interstitial O solute at the 48.9° asymmetric Σ51 GB, (1 -4 0)/(-10 -2 7), in bcc Mo, site ranked 3 of 121 from the most stable by a learned potential, 0.81 solute atoms per nm² by PBEsol + Landauer transport (remark: the same calculation in r2SCAN missed its lab check on pure metals' clean boundaries; the solute changed the boundary's structure) => change in specific resistance relative to the clean grain boundary 0.064 fΩ m², resistance–area product (RA) 1.05 fΩ m², 1 − T̄ for electrons incident from the (1 -4 0) grain (T̄ = mean transmission probability) 57.8 %, 1 − T̄ for electrons incident from the (-10 -2 7) grain (T̄ = mean transmission probability) 55.6 %, Landauer conductance per unit cross-sectional area 0.5424 ×10¹⁵ S/m²
Ta substituting for Al at the Σ3 (112)[1-10] symmetric tilt grain boundary in CsCl-type RuAl, 2.29 solute atoms per nm² by r²SCAN + Landauer transport (remark: this method missed its lab check on pure metals' clean boundaries; may not be converged) => change in specific resistance relative to the clean grain boundary 0.079 fΩ m², resistance–area product (RA) 0.734 fΩ m², mean electron reflection probability 50.1 %, Landauer conductance per unit cross-sectional area 0.6826 ×10¹⁵ S/m²